DFT results

Compound & Case & Method & Remark & Result \\
\hline
Mo (110), bare & reaction [C4H9S]* + Hf(NMe2)4 → NMe2* + [C4H9S]Hf(NMe2)3 (Hf(NMe2)4 = tetrakis(dimethylamido)hafnium) at a full inhibitor layer of butanethiol (bound by BuSH → C4H9S* + ½ H2; 5.9 per nm²), less one molecule per cell,, 1.54 nm² slab cell, gas phase at 10 Pa & transition-state theory on r2SCAN+rVV10 & not checked against measurements; from a constrained structure, not a true saddle; the final products' energy is unknown; with estimated vibrations & log10 of the site-normalized net reaction rate in s⁻¹ at 150 °C, with competing channels neglected -62.8; log10 of the site-normalized net reaction rate in s⁻¹ at 250 °C, with competing channels neglected -52.0; log10 of the site-normalized net reaction rate in s⁻¹ at 350 °C, with competing channels neglected -44.6 \\
W (110), bare & reaction HfCp(NMe2)3 → Hf(C5H5)(NMe2)2* + NMe2* (HfCp(NMe2)3 = (cyclopentadienyl)tris(dimethylamido)hafnium) at a full inhibitor layer of trimethylamine (bound by NMe3 → C3H8N* + ½ H2; 3.4 per nm²), less one molecule per cell,, 1.48 nm² slab cell, gas phase at 10 Pa & transition-state theory on rev-vdW-DF2//r2SCAN+rVV10 & not checked against measurements; from a constrained structure, not a true saddle; the final products' energy is unknown; the inhibitors move aside, over an unknown barrier; with estimated vibrations & log10 of the site-normalized net reaction rate in s⁻¹ at 150 °C, with competing channels neglected -36.3; log10 of the site-normalized net reaction rate in s⁻¹ at 250 °C, with competing channels neglected -30.8; log10 of the site-normalized net reaction rate in s⁻¹ at 350 °C, with competing channels neglected -26.9 \\
amorphous HfO2 with 6.7 OH per nm² & reaction C6H12BO3* + H* → C6H13BO3 at a full inhibitor layer of pinacolborane (bound by HBpin + H* → BC6H12O2* + H2; 3.3 per nm²), 1.19 nm² cell & transition-state theory on HSE06-D3(BJ)//r2SCAN+rVV10 & r2SCAN+rVV10 missed its lab check on layers' densities and losses; one patch of a glass that a learned potential made; the loss may only thin the layer & log10 of the site-normalized net reaction rate in s⁻¹ at 150 °C, with competing channels neglected -6.5; log10 of the site-normalized net reaction rate in s⁻¹ at 250 °C, with competing channels neglected -1.7; log10 of the site-normalized net reaction rate in s⁻¹ at 350 °C, with competing channels neglected 1.4; log10 of the site-normalized net reaction rate in s⁻¹ at 450 °C, with competing channels neglected 3.7 \\
Ru (0001), bare & reaction [CH3S]* + Ru(EtCp)2 → EtCp* + [CH3S]Ru(EtCp) (Ru(EtCp)2 = bis(ethylcyclopentadienyl)ruthenium) at a full inhibitor layer of methanethiol (bound by MeSH → CH3S* + ½ H2; 6.3 per nm²), less one molecule per cell,, 1.57 nm² slab cell, gas phase at 10 Pa & transition-state theory on r2SCAN+rVV10 & not checked against measurements; no saddle was found; the products lie above the transition state; with estimated vibrations & log10 of the site-normalized net reaction rate in s⁻¹ at 150 °C, with competing channels neglected -43.1; log10 of the site-normalized net reaction rate in s⁻¹ at 250 °C, with competing channels neglected -34.3; log10 of the site-normalized net reaction rate in s⁻¹ at 350 °C, with competing channels neglected -28.3 \\
β-Si$_{3}$N$_{4}$(0001) surface terminated with 6.0 OH nm⁻² and 6.0 NH nm⁻² & reaction O-[C3H9Si]* + HfCl4 → O-HfCl3* + [C3H9Si]Cl at a full inhibitor layer of (dimethylamino)trimethylsilane (bound by SiMe3(NMe2) + H* → SiC3H9* + C2H7N; 2.0 per nm²), 1.50 nm² slab cell, gas phase at 10 Pa & transition-state theory on HSE06-D3(BJ)//r2SCAN+rVV10 & not checked against measurements; the slab has a lower form; with estimated vibrations & log10 of the site-normalized net reaction rate in s⁻¹ at 150 °C, with competing channels neglected -17.5; log10 of the site-normalized net reaction rate in s⁻¹ at 250 °C, with competing channels neglected -14.4; log10 of the site-normalized net reaction rate in s⁻¹ at 350 °C, with competing channels neglected -12.2 \\
amorphous Al2O3 with 7.2 OH per nm² & reaction O-H* + GaCl3 → O-GaCl2* + HCl, 1.11 nm² cell, gas at 10 Pa & transition-state theory on rev-vdW-DF2//r2SCAN+rVV10 & this method missed its lab check on sticking probabilities; includes a surface proton's move; one patch of a glass that a learned potential made; other bonds change too; the saddle covers only part of the step; the slab has a lower form; with estimated vibrations & log10 of the site-normalized net reaction rate in s⁻¹ at 150 °C, with competing channels neglected -2.6; log10 of the site-normalized net reaction rate in s⁻¹ at 250 °C, with competing channels neglected 0.1; log10 of the site-normalized net reaction rate in s⁻¹ at 350 °C, with competing channels neglected 1.9; log10 of the site-normalized net reaction rate in s⁻¹ at 450 °C, with competing channels neglected 2.3 \\
Cu2O(100) with 5.6 bridging OH per nm² (a model of copper's native oxide) & reaction O-H* + MoCl5 → O-MoCl4* + HCl at a full inhibitor layer of acetic acid (bound by AcOH + OH* → C2H3O2* + H2O; 5.6 per nm²), less one molecule per cell,, 1.43 nm² cell, gas at 10 Pa & transition-state theory on optB88-vdW//r2SCAN+rVV10 & not checked against measurements; an unconfirmed saddle; the separated products may be too high; with estimated vibrations & log10 of the site-normalized net reaction rate in s⁻¹ at 250 °C, with competing channels neglected -0.5; log10 of the site-normalized net reaction rate in s⁻¹ at 400 °C, with competing channels neglected -0.5; log10 of the site-normalized net reaction rate in s⁻¹ at 550 °C, with competing channels neglected -0.5 \\
amorphous SiO$_{2}$ with 4.1 OH/nm² & reaction [C11H19O2]* + Mo(CO)6 → [C11H19O2]Mo(CO)5* + CO at a full inhibitor layer of 2,2,6,6-tetramethyl-3,5-heptanedione (enol) (bound by Hthd + OH* → C11H19O2* + H2O; 1.4 per nm²), 1.45 nm² slab cell, gas phase at 10 Pa & transition-state theory on HSE06-D3(BJ)//r2SCAN+rVV10 & not checked against measurements; an unconfirmed saddle; one patch of a glass that a learned potential made; the reference layer relaxed to a lower form; the slab has a lower form; with estimated vibrations & log10 of the site-normalized net reaction rate in s⁻¹ at 150 °C, with competing channels neglected -19.3; log10 of the site-normalized net reaction rate in s⁻¹ at 250 °C, with competing channels neglected -15.7; log10 of the site-normalized net reaction rate in s⁻¹ at 350 °C, with competing channels neglected -13.2 \\
Cu (111), bare & reaction C5H7O2* + NH3 → Hacac + NH2* at a full inhibitor layer of acetylacetone (enol) (bound by Hacac → C5H7O2* + ½ H2; 2.7 per nm²), 1.48 nm² slab cell, gas phase at 10 Pa & transition-state theory on rev-vdW-DF2//r2SCAN+rVV10 & r2SCAN+rVV10 missed its lab check on layers' densities and losses; includes a rearrangement of the surface; other bonds change too & log10 of the site-normalized net reaction rate in s⁻¹ at 150 °C, with competing channels neglected -2.3; log10 of the site-normalized net reaction rate in s⁻¹ at 250 °C, with competing channels neglected -1.7; log10 of the site-normalized net reaction rate in s⁻¹ at 350 °C, with competing channels neglected -1.3; log10 of the site-normalized net reaction rate in s⁻¹ at 450 °C, with competing channels neglected -0.9 \\
Co (0001), bare & reaction [C2H5O]* + MoO2Cl2 → Cl* + [C2H5O]MoO2Cl* at a full inhibitor layer of ethanol (bound by EtOH → C2H5O* + ½ H2; 5.4 per nm²), less one molecule per cell,, 1.47 nm² slab cell, gas phase at 10 Pa & transition-state theory on r2SCAN+rVV10 & not checked against measurements; a lower path may exist; from a constrained structure, not a true saddle; the reference layer relaxed to a lower form; the top may be a constrained point on the way into the layer; with estimated vibrations & log10 of the site-normalized net reaction rate in s⁻¹ at 250 °C, with competing channels neglected -4.8; log10 of the site-normalized net reaction rate in s⁻¹ at 400 °C, with competing channels neglected -0.7; log10 of the site-normalized net reaction rate in s⁻¹ at 550 °C, with competing channels neglected 1.7 \\
bare TiN(100) slab & reaction Et2S → C4H9S* + H* (by C-H scission, with the H going to the surface's N; Et2S = diethyl sulfide), 1.16 nm² slab cell, gas phase at 10 Pa & transition-state theory on rev-vdW-DF2//r2SCAN+rVV10 & this method missed its lab check on sticking probabilities; the product can fall back, so it assumes a further step that takes 1 s; with estimated vibrations & log10 of the site-normalized net reaction rate in s⁻¹ at 150 °C, with competing channels neglected -14.8; log10 of the site-normalized net reaction rate in s⁻¹ at 250 °C, with competing channels neglected -14.4; log10 of the site-normalized net reaction rate in s⁻¹ at 350 °C, with competing channels neglected -14.1; log10 of the site-normalized net reaction rate in s⁻¹ at 450 °C, with competing channels neglected -13.8 \\
Si$_{0.5}$Ge$_{0.5}$(100)-(2×1):H (1 H per dimer atom) & reaction aniline → NHPh* + H* (by N-H scission, opening one of the surface's Si-Ge bonds), 1.22 nm² slab cell, gas phase at 10 Pa & transition-state theory on ωB97M-V//r2SCAN+rVV10 & r2SCAN+rVV10 missed its lab check on sticking probabilities; one random arrangement of the alloy; the product can fall back, so it assumes a further step that takes 1 s & log10 of the site-normalized net reaction rate in s⁻¹ at 150 °C, with competing channels neglected -7.0; log10 of the site-normalized net reaction rate in s⁻¹ at 250 °C, with competing channels neglected -7.1; log10 of the site-normalized net reaction rate in s⁻¹ at 350 °C, with competing channels neglected -8.1; log10 of the site-normalized net reaction rate in s⁻¹ at 450 °C, with competing channels neglected -8.8 \\